At the r²SCAN level, a suspended (110)-oriented film, 2.96 nm in thickness, of IrAl in Pm-3m (14 atomic layers, 300 K, current along [001], by projection on atomic spheres) shows a fraction of the ballistic conductance carried by surface states (more than 75% of their weight within 5 Å of the surface) of 37 %.
At the r²SCAN level, a suspended (111)-oriented film, 4.03 nm in thickness, of Ag in Fm-3m (17 atomic layers, 300 K, current along [10-1], by projection on atomic spheres) shows a fraction of the ballistic conductance carried by surface states (more than 75% of their weight within 5 Å of the surface) of 0.0 %.
At the r²SCAN level, a free-standing 3.98 nm thick (110) film of Ta in Im-3m (17 atomic layers, 300 K, current along [1-1-1], by projection on atomic spheres) shows a fraction of the ballistic conductance carried by surface states (more than 75% of their weight within 5 Å of the surface) of 2 %.
According to GGA-PBEsol, a suspended (111)-oriented film, 3.02 nm in thickness, of CoAl in Pm-3m (37 atomic layers, both faces Al-terminated, 300 K, current along [10-1], by projection on atomic spheres) has a fraction of the ballistic conductance carried by surface states (more than 75% of their weight within 5 Å of the surface) of 11 %.